Computed values

Ca4 Ge1 S5, (100)-oriented film, thickness ≈ 9 Å, indices referred to the ordered cell | HSEsol | ionization energy 4.64 eV
Ba2SrSb2 [P-3m1], (10-11) surface, 12.3 Å film | DFT (LDA) | ionization energy 2.95 eV
Al2MoO6 [P42/mnm], (001) surface, 17.1 Å film | r²SCAN-L | ionization energy 5.19 eV
(11-20)-oriented Al1 As1 In1 Sb1 surface [P3m1], 6.5 Å slab | DFT (PBEsol) | ionization energy 5.05 eV
Mo2SeTe3 [P2/m], sheet, 1 layer | DFT (r2SCAN) (remark: doubtful) | ionization energy 4.97 eV
(010)-oriented Ba1 P1 Zn1 surface [C2/m], 12.5 Å slab | BEEF-vdW | ionization energy 2.94 eV
(010)-oriented As1 H1 Rb2 Zn1 surface [P21/m], 8.4 Å slab | DFT (PBEsol) | ionization energy 2.49 eV
K2HgCl4 [C2/m], (010) surface, 6.2 Å film | DFT (r2SCAN) | ionization energy 5.88 eV
Sr2ScSbO6 [P21/c], (010) surface, 11.4 Å film | hybrid DFT (HSE06) | ionization energy 6.99 eV
Ge1 In1 Te3, atomically thin sheet | PBEsol+D3(BJ) | ionization energy 5.20 eV
In4 S1 Se3, neutral vacant selenium site (site 3 of 6) in a sheet, 32-atom supercell | DFT (PBEsol) (remark: doubtful) | ionization energy 5.57 eV
Cs2AuH5 [I4mm], (100) surface, 12.4 Å film | DFT (PBEsol) | ionization energy 3.13 eV
(10-10)-oriented Ge2 Si1 Sn1 surface [P-3m1], 10.7-Å-thick slab passivated with hydrogen | DFT (r2SCAN) | ionization energy 4.47 eV
Ba2Ag2AsSb [P-6m2], (11-20) surface, 7.0 Å film | hybrid DFT (HSE06) | ionization energy 3.93 eV
Y2PtTe [R-3m], (11-20) surface, 4.1 Å film | DFT (r2SCAN) | ionization energy 3.47 eV
I1 O2 Pb1 Sb1, (110)-oriented film, thickness: approx. 11 Å, indexing: ordered cell, substitution: Br for outermost I | rMS-RPBEl | ionization energy 5.73 eV
(001)-oriented Al4 Ga1 N5 surface [Immm], 21.7 Å slab | DFT (r2SCAN) | ionization energy 4.74 eV
MgPb4Se5 [C2/m], (110) surface, 12.0 Å film | rev-vdW-DF2 | ionization energy 4.90 eV
(001)-oriented Ge1 Te2 surface [C2/c], 17.2 Å slab | AM05 | ionization energy 5.16 eV
Sn2Ge3C [P3m1], (11-20) surface, 7.9 Å film | hybrid DFT (HSE06) (remark: doubtful: this k-mesh is coarse for a metal) | ionization energy 4.56 eV
CaPtH4 [Immm], (100) surface, 7.7 Å film | DFT (PBEsol) | ionization energy 5.25 eV
HgZn2S3 [P21], (110) surface, 11.4 Å film | HISS | ionization energy 6.90 eV
(010)-oriented Al1 As2 In2 Sb1 surface [Cm], 10.8 Å slab | TASK | ionization energy 5.07 eV
(001)-oriented Li2 O1 surface [P42/mnm], 10.7 Å slab | r²SCAN+D4 | ionization energy 5.04 eV